Simulation summary

| crystal | space group | functional | shear modulus (VRH average) [GPa] | modulus of elasticity (Hill average) [GPa] | elastic stiffness constant C11 [GPa] | elastic stiffness constant C12 [GPa] | elastic stiffness constant C13 [GPa] |
|---|---|---|---|---|---|---|---|
| Al1 As3 B2 | #119 | DFT-PBEsol | 75.59 | 184.2 | 223.2 | 29.03 | 66.35 |